Simulation summary

Mg2STe in Cm, (010) surface, 8.7 Å film by SevenNet-l3i5 (machine-learned potential) => γ_surf 0.32 J m⁻²
Nb1 Si4 W1 (010) in No. 65, 8.0 Å film by SevenNet-0 (machine-learned potential) => γ_surf 1.28 J m⁻²
L10 NiPt in P4/mmm, (110) surface, 5.8 Å film by PET-OMat-S (machine-learned potential) => γ_surf 2.17 J m⁻²
ilmenite CdSnO3 in R-3, (0001) surface, 20.0 Å film by vdW-DF-cx (remark: doubtful: it includes the strain energy of another functional's geometry) => γ_surf 0.92 J m⁻²
Li6AgZn in R-3m, (10-10) surface, 3.9 Å film by r2SCAN meta-GGA (remark: doubtful: it includes the strain energy of another functional's geometry) => γ_surf 0.61 J m⁻²
Cu (311), 4.3 Å film by PET-MAD-S 1.6 (machine-learned potential) => γ_surf 1.87 J m⁻² [expt.: Cu (Fm-3m): mean surface energy 1.65 J/m² (solid-vapour)]
Ag in Fm-3m, (111) surface, 18.7 Å film by EAM (force field) => γ_surf 0.62 J m⁻² [expt.: Ag (Fm-3m): mean surface energy 1.14 J/m² (crystal-vapor)]
C1 N1 Ti2 (11-20) in No. 166, 7.5 Å film by GGA-PBEsol => γ_surf 3.46 J m⁻²
chalcopyrite AgInSe₂ (110), 6.4 Å film by rev-vdW-DF2 (remark: doubtful: it includes the strain energy of another functional's geometry) => γ_surf 0.40 J m⁻²
Ta1 W1 (010) in No. 65, 4.6 Å film by GGA-PBEsol (remark: doubtful: it includes the strain energy of another functional's geometry) => γ_surf 3.01 J m⁻²
Ni1 Si1 (001) in No. 59, 14.0 Å film by MACE-MPA-0 (machine-learned potential) (remark: doubtful) => γ_surf 1.90 J m⁻²
rutile-type NiF₂ (001), 6.1 Å film by WC (remark: doubtful) => γ_surf 1.05 J m⁻²